Si₃Ge (P-4m2) with a substitutional In concentration of 2.5×10²⁰/cm³ (0.694% of Si lattice sites), ordered alloy, periodic array of neutral dopants, site beside 2 Si and 2 Ge, at the undoped r2SCAN lattice, site symmetry mm2, no spin-orbit coupling
functional: TASK on r²SCAN geometries
remark: not checked against measurements; another form is close in energy, and other methods may prefer it
number of free holes per dopant atom: 1